{"formula": "molybdenum iron boride", "sg": "P4/mbm", "xc": "r2SCAN", "mean on site force constant (Mo) [N/m]": 304, "mean on site force constant (Fe) [N/m]": 202, "mean on site force constant (B) [N/m]": 201}
{"formula": "face-centered tetragonal indium metal", "xc": "r2SCAN", "mean on site force constant (In) [N/m]": 29}
{"formula": "iron(III) tellurate", "sg": "P42/mnm", "xc": "r2SCAN+U", "mean on site force constant (Fe) [N/m]": 237, "mean on site force constant (Te) [N/m]": 678, "mean on site force constant (O) [N/m]": 232}
{"formula": "KNdGeS4", "sg": "P21", "xc": "r2SCAN+rVV10", "mean on site force constant (K) [N/m]": 25, "mean on site force constant (Nd) [N/m]": 126, "mean on site force constant (Ge) [N/m]": 284, "mean on site force constant (S) [N/m]": 125}
{"formula": "Cu2CdGeTe2Se2", "sg": "C2", "xc": "r2SCAN+rVV10", "mean on site force constant (Cu) [N/m]": 67, "mean on site force constant (Cd) [N/m]": 80, "mean on site force constant (Ge) [N/m]": 168, "mean on site force constant (Te) [N/m]": 128, "mean on site force constant (Se) [N/m]": 130}
{"formula": "Zr2N2Se", "sg": "P63/mmc", "xc": "r2SCAN", "mean on site force constant (Zr) [N/m]": 275, "mean on site force constant (N) [N/m]": 235, "mean on site force constant (Se) [N/m]": 127}
{"formula": "BaZn2", "sg": "C2/c", "xc": "r2SCAN", "mean on site force constant (Ba) [N/m]": 53, "mean on site force constant (Zn) [N/m]": 39}
{"formula": "double perovskite LiNd2IrO6", "xc": "r2SCAN", "mean on site force constant (Li) [N/m]": 50, "mean on site force constant (Nd) [N/m]": 188, "mean on site force constant (Ir) [N/m]": 693, "mean on site force constant (O) [N/m]": 184}
{"formula": "Mg2CdSeS2", "sg": "Cmc21", "xc": "r2SCAN+rVV10", "mean on site force constant (Mg) [N/m]": 110, "mean on site force constant (Cd) [N/m]": 93, "mean on site force constant (Se) [N/m]": 119, "mean on site force constant (S) [N/m]": 127}
{"formula": "In3SeF7", "sg": "P3m1", "xc": "r2SCAN+rVV10", "mean on site force constant (In) [N/m]": 272, "mean on site force constant (Se) [N/m]": 146, "mean on site force constant (F) [N/m]": 109}
{"formula": "GdTi2O5", "sg": "Pbam", "xc": "r2SCAN+U", "mean on site force constant (Gd) [N/m]": 168, "mean on site force constant (Ti) [N/m]": 371, "mean on site force constant (O) [N/m]": 197}
{"formula": "BaCa2Y6O12", "sg": "P-6", "xc": "r2SCAN", "mean on site force constant (Ba) [N/m]": 95, "mean on site force constant (Ca) [N/m]": 108, "mean on site force constant (Y) [N/m]": 250, "mean on site force constant (O) [N/m]": 144}
{"formula": "SrCaSn2O6", "sg": "Pmn21", "xc": "r2SCAN", "mean on site force constant (Sr) [N/m]": 136, "mean on site force constant (Ca) [N/m]": 110, "mean on site force constant (Sn) [N/m]": 424, "mean on site force constant (O) [N/m]": 187}
{"formula": "Al4SnS7", "sg": "Pc", "xc": "r2SCAN", "mean on site force constant (Al) [N/m]": 208, "mean on site force constant (Sn) [N/m]": 76, "mean on site force constant (S) [N/m]": 154}
{"formula": "CaSb4Te7", "sg": "P-3m1", "xc": "r2SCAN+rVV10", "mean on site force constant (Ca) [N/m]": 68, "mean on site force constant (Sb) [N/m]": 70, "mean on site force constant (Te) [N/m]": 67}
{"formula": "HfGeS", "sg": "P4/nmm", "xc": "r2SCAN", "mean on site force constant (Hf) [N/m]": 178, "mean on site force constant (Ge) [N/m]": 172, "mean on site force constant (S) [N/m]": 141}
{"formula": "K4UO2(PO4)2", "sg": "P42/nmc", "xc": "r2SCAN", "mean on site force constant (K) [N/m]": 36, "mean on site force constant (U) [N/m]": 775, "mean on site force constant (P) [N/m]": 979, "mean on site force constant (O) [N/m]": 291}
{"formula": "SrMgNiH4", "sg": "P213", "xc": "r2SCAN", "mean on site force constant (Sr) [N/m]": 70, "mean on site force constant (Mg) [N/m]": 101, "mean on site force constant (Ni) [N/m]": 219, "mean on site force constant (H) [N/m]": 66}
{"formula": "AuGeP", "sg": "C2", "xc": "r2SCAN", "mean on site force constant (Au) [N/m]": 175, "mean on site force constant (Ge) [N/m]": 189, "mean on site force constant (P) [N/m]": 214}
{"formula": "NaTlS2", "sg": "R-3m", "xc": "r2SCAN", "mean on site force constant (Na) [N/m]": 30, "mean on site force constant (Tl) [N/m]": 92, "mean on site force constant (S) [N/m]": 76}
{"formula": "Zr2SeS3", "sg": "C2/m", "xc": "r2SCAN+rVV10", "mean on site force constant (Zr) [N/m]": 166, "mean on site force constant (Se) [N/m]": 118, "mean on site force constant (S) [N/m]": 125}
{"formula": "manganese bismuth telluride", "sg": "R-3m", "xc": "r2SCAN+rVV10", "mean on site force constant (Bi) [N/m]": 76, "mean on site force constant (Mn) [N/m]": 47, "mean on site force constant (Te) [N/m]": 69}
{"formula": "BaCaAg2As2", "sg": "P-3m1", "xc": "r2SCAN+rVV10", "mean on site force constant (Ba) [N/m]": 65, "mean on site force constant (Ca) [N/m]": 61, "mean on site force constant (Ag) [N/m]": 71, "mean on site force constant (As) [N/m]": 96}
{"formula": "VAu2", "sg": "Immm", "xc": "r2SCAN", "mean on site force constant (V) [N/m]": 119, "mean on site force constant (Au) [N/m]": 126}
{"formula": "Ca2ZnBiN", "sg": "P4/mmm", "xc": "r2SCAN", "mean on site force constant (Ca) [N/m]": 88, "mean on site force constant (Zn) [N/m]": 79, "mean on site force constant (Bi) [N/m]": 90, "mean on site force constant (N) [N/m]": 102}
{"formula": "Cd(C2H6OS)2(SCN)2", "sg": "P-1", "xc": "r2SCAN+rVV10", "mean on site force constant (N) [N/m]": 607, "mean on site force constant (H) [N/m]": 223, "mean on site force constant (Cd) [N/m]": 110, "mean on site force constant (C) [N/m]": 764, "mean on site force constant (O) [N/m]": 273, "mean on site force constant (S) [N/m]": 385}
{"formula": "breathing pyrochlore CuInCr4Se8", "xc": "r2SCAN", "mean on site force constant (Cu) [N/m]": 50, "mean on site force constant (In) [N/m]": 147, "mean on site force constant (Cr) [N/m]": 166, "mean on site force constant (Se) [N/m]": 135}
{"formula": "lithium guanidinate", "sg": "P21/c", "xc": "r2SCAN+rVV10", "mean on site force constant (Li) [N/m]": 78, "mean on site force constant (C) [N/m]": 863, "mean on site force constant (N) [N/m]": 658, "mean on site force constant (H) [N/m]": 258}
{"formula": "SbO(AsO4)", "sg": "C2/c", "xc": "r2SCAN", "mean on site force constant (Sb) [N/m]": 586, "mean on site force constant (As) [N/m]": 780, "mean on site force constant (O) [N/m]": 285}
{"formula": "SmCu3Fe4O12", "sg": "Im-3", "xc": "r2SCAN+U", "mean on site force constant (Sm) [N/m]": 146, "mean on site force constant (Cu) [N/m]": 358, "mean on site force constant (Fe) [N/m]": 237, "mean on site force constant (O) [N/m]": 204}
{"formula": "dimolybdenum nitride", "sg": "P63/mmc", "xc": "r2SCAN", "mean on site force constant (Mo) [N/m]": 266, "mean on site force constant (N) [N/m]": 210}
{"formula": "Rb2O2H2SeCl4", "sg": "Cmc21", "xc": "r2SCAN", "mean on site force constant (Rb) [N/m]": 26, "mean on site force constant (O) [N/m]": 423, "mean on site force constant (H) [N/m]": 290, "mean on site force constant (Se) [N/m]": 367, "mean on site force constant (Cl) [N/m]": 45}